{"compound": "AlAgI4", "space_group": "I-42m, #121", "system": "(001) facet", "method": "DD-RSH-CAM, with the vacuum from r²SCAN+rVV10", "IP (DD-RSH-CAM, most stable surface) [eV]": 7.34, "electron affinity χ calculated with DD-RSH-CAM [eV]": 2.42}